r2SCAN meta-GGA gives the recoil ejection of H2O from the surface of initially bare α-quartz SiO2(0001), closed by siloxane bridges, then modified (added HF: 7.0 per nm²) (kick along the outward normal to the group H2O as a whole, which has no covalent bonds to the surface and whose O lies 0.60 Å below the highest atom, 1.44 nm² cell at 0 K) a mean O-H bond length within the group before the kick of 0.96 angstrom, a O-H distance at its nearest contact with the surface (before the kick) of 1.67 Å, a net Bader charge on the group before the kick of 0.04 e and an atoms-in-molecules (AIM) charge on the kicked O before the impulse of -1.28 e.